Simulation summary

The reaction N(g) → N(surface) on Al(110) slab, initially bare, with N surface coverage of 13.3 atoms per square nanometre (surface area of 0.90 nm² per cell) was studied in r2SCAN+rVV10 (remark: this method missed its lab check; a rebuilt layer, which a real surface needn't reach), where its mean reaction energy (from zero up to this coverage) equals -7.14 eV. The reaction H(surface) + 1/2 I2(g) → I(surface) + 1/2 H2(g) on Si(111) with one H on every top Si atom after H→I exchange of 7.8 per nm² (surface area of 1.15 nm² per cell) was studied in r2SCAN+rVV10 (remark: this method missed its lab check on metals), where its mean reaction energy (from zero up to this coverage) equals -0.73 eV.